First-principles data

Q: What does PET-MAD-S 1.6+D3(BJ) (machine-learned potential) give for Bi4SSeTe4 (space group Cm)?
A: The ΔEf is -0.33 eV/atom.

Task: estimate the PBEsol result for Sc2ZnCoGa4 (space group Amm2).
Answer: volume per atom 15.7 Å3/atom